Sr2Al3Ge (Pmm2) by r2SCAN → reflectivity for light of wavelength 450 nm 42 %, reflectivity for light of wavelength 550 nm 47 %, reflectivity for light of wavelength 633 nm 45 %, reflectivity for light of wavelength 650 nm 44 %
CaMo13P9 (P-6m2) by r2SCAN → reflectivity for light of wavelength 450 nm 50 %, reflectivity for light of wavelength 550 nm 54 %, reflectivity for light of wavelength 633 nm 53 %, reflectivity for light of wavelength 650 nm 53 %
Hf2TiZnN (P4/mmm) by r2SCAN → reflectivity for light of wavelength 450 nm 51 %, reflectivity for light of wavelength 550 nm 48 %, reflectivity for light of wavelength 633 nm 50 %, reflectivity for light of wavelength 650 nm 50 %
Ba5ZnIn4 (P4/mmm) by r2SCAN → reflectivity for light of wavelength 450 nm 63 %, reflectivity for light of wavelength 550 nm 67 %, reflectivity for light of wavelength 633 nm 64 %, reflectivity for light of wavelength 650 nm 64 %
RaInP (Pnma) by r²SCAN+rVV10 → reflectivity for light of wavelength 450 nm 41 %, reflectivity for light of wavelength 550 nm 41 %, reflectivity for light of wavelength 633 nm 39 %, reflectivity for light of wavelength 650 nm 39 %
La2Au3Al4Sn (P-4m2) by r2SCAN → reflectivity for light of wavelength 450 nm 54 %, reflectivity for light of wavelength 550 nm 53 %, reflectivity for light of wavelength 633 nm 54 %, reflectivity for light of wavelength 650 nm 54 %
ZrNi6Si4 (P-6m2) by r2SCAN → reflectivity for light of wavelength 450 nm 46 %, reflectivity for light of wavelength 550 nm 45 %, reflectivity for light of wavelength 633 nm 49 %, reflectivity for light of wavelength 650 nm 49 %
Cr4RhIr (F-43m) by r2SCAN → reflectivity for light of wavelength 450 nm 70 %, reflectivity for light of wavelength 550 nm 67 %, reflectivity for light of wavelength 633 nm 65 %, reflectivity for light of wavelength 650 nm 65 %
Mg2Cu2Au3 (Cmmm) by r2SCAN → reflectivity for light of wavelength 450 nm 69 %, reflectivity for light of wavelength 550 nm 73 %, reflectivity for light of wavelength 633 nm 78 %, reflectivity for light of wavelength 650 nm 79 %
Co4Al11 (P-1) by r2SCAN → reflectivity for light of wavelength 450 nm 50 %, reflectivity for light of wavelength 550 nm 50 %, reflectivity for light of wavelength 633 nm 51 %, reflectivity for light of wavelength 650 nm 51 %
Ca4InSi (C2/c) by r2SCAN → reflectivity for light of wavelength 450 nm 44 %, reflectivity for light of wavelength 550 nm 53 %, reflectivity for light of wavelength 633 nm 60 %, reflectivity for light of wavelength 650 nm 61 %
Co2ZnC (R3m) by r2SCAN → reflectivity for light of wavelength 450 nm 43 %, reflectivity for light of wavelength 550 nm 50 %, reflectivity for light of wavelength 633 nm 49 %, reflectivity for light of wavelength 650 nm 49 %
K3PtP2 (C2/c) by r²SCAN+rVV10 → reflectivity for light of wavelength 450 nm 25 %, reflectivity for light of wavelength 550 nm 26 %, reflectivity for light of wavelength 633 nm 26 %, reflectivity for light of wavelength 650 nm 26 %
BaMg4AgIn2 (R-3m) by r2SCAN → reflectivity for light of wavelength 450 nm 72 %, reflectivity for light of wavelength 550 nm 72 %, reflectivity for light of wavelength 633 nm 66 %, reflectivity for light of wavelength 650 nm 65 %
HfTiMoAl (F-43m) by r2SCAN → reflectivity for light of wavelength 450 nm 53 %, reflectivity for light of wavelength 550 nm 49 %, reflectivity for light of wavelength 633 nm 51 %, reflectivity for light of wavelength 650 nm 52 %
Ti2NiC (Cmcm) by r2SCAN → reflectivity for light of wavelength 450 nm 50 %, reflectivity for light of wavelength 550 nm 52 %, reflectivity for light of wavelength 633 nm 53 %, reflectivity for light of wavelength 650 nm 52 %